{"formula": "H_i in amorphous InGaZnO4 generated with a cooling rate of 270 K/ps", "xc": "HISS", "remark": "a learned potential made the glass; not checked against measurements; only 14 of 32 sites gave a value; in r2SCAN it would probably ionise first at some sites; a larger cell would probably lower r2SCAN's barrier at some sites", "std. dev. over sites of the lowest single-hop barrier, H from metal to hydroxyl, charge -1 [eV]": 0.51}
{"formula": "wurtzite GaN", "sg": "P6_3mc, No. 186", "case": "F incorporated on the N sublattice paired with Ge incorporated on the Ga sublattice, charge +1, atom: N with 3 Ga at 1.94 to 1.97 Å and 1 Ge at 1.98 Å, 2.0 Å from the defect", "xc": "r2SCAN", "ground-state Bader charge of N [e]": -1.60, "Δq_Bader(N) relative to the pristine bulk [e]": 0.01}
{"formula": "H2O adsorbed on bare monoclinic HfO2(-111)", "case": "coverage 0.76 per nm², intact", "xc": "RPA@PBEsol//r²SCAN+rVV10", "remark": "not checked against measurements; at best metastable, as a reacted form is lower in r2SCAN+rVV10", "E_ad (negative values indicate attraction to the surface) [eV]": -1.23}
{"formula": "gaseous Ir(SiH3)(CO)⁻", "case": "doublet, anion of: carbonyl(silyl)iridium", "xc": "ωB97X-D3(BJ)", "q_Hirshfeld(Ir) [e]": -0.28, "net charge on the silyl ligand from Hirshfeld analysis [e]": -0.45, "Hirshfeld charge of the carbonyl ligand [e]": -0.28, "Hirshfeld spin population on the Ir atom": 1.04, "Hirshfeld ρ_spin(SiH₃)": 0.01, "Hirshfeld spin population of the CO ligand": -0.05}